copper at the Σ5 (310)[001] symmetric tilt grain boundary in fcc rhodium, one solute atom per 0.91 nm²; r2SCAN (remark: this method missed its lab check); solute binding energy at the most stable site relative to a substitutional site in bulk Rh, negative if bound -0.17 eV